Ag$_2$B$_2$SeS$_3$ (C2), fluorine atom occupying a selenium lattice site, in the growth that favours it most by r2SCAN with HSE06 band edges → formation energy with Fermi level at valence band top (charge +1) -0.32 eV, formation energy with Fermi level at valence band top (charge 0) 1.14 eV, formation energy with Fermi level at valence band top (charge -1) 2.80 eV
Si, (110) surface, Si termination above Si by DFT (r2SCAN) → tensile surface stress averaged over directions 0.2 N/m
(111) cubic IrCs2Cl6 surface (Fm-3m), terminated by Cs over 3 Cl by r2SCAN+rVV10 → surface energy 0.2 J/m2
CaMg$_3$(CO$_3$)$_4$ (R32), interstitial hydrogen by r2SCAN with HSE06 band edges → transition level above valence band (+1/-1) 3.68 eV, transition level below conduction band (+1/-1) 3.35 eV
NaPbB$_5$O$_9$ (P2$_1$/c), bismuth atom occupying a lead lattice site by r2SCAN with HSE06 band edges (remark: further charges may be stable) → transition level above valence band (+1/0) 3.97 eV, transition level below conduction band (+1/0) 1.98 eV, transition level above valence band (0/-1) 4.79 eV, transition level below conduction band (0/-1) 1.16 eV
4H-SiC (P6$_3$mc), copper atom occupying a carbon lattice site, site 2a at 0 0 0.19 by DD-RSH-CAM (remark: further charges may be stable) → transition level above valence band (0/-1) 2.81 eV, transition level below conduction band (0/-1) 0.55 eV, transition level above valence band (-1/-2) 3.24 eV, transition level below conduction band (-1/-2) 0.12 eV
HgCd2S3 (Cc), S on Cd's site, site 4a at 0.0 0.25 0.5, in the growth that favours it most by r2SCAN+rVV10 with HSE06 band edges (remark: further charges may be stable) → formation energy with Fermi level at valence band top (charge +2) 0.94 eV, formation energy with Fermi level at valence band top (charge +1) 1.17 eV, formation energy with Fermi level at valence band top (charge 0) 1.95 eV
Bi$_2$ZnZrO$_6$ (R3), aluminum atom occupying a zinc lattice site by r2SCAN with HSE06 band edges → unpaired electrons (charge +1) 0.00, unpaired electrons (charge 0) 1, unpaired electrons (charge -1) 0.00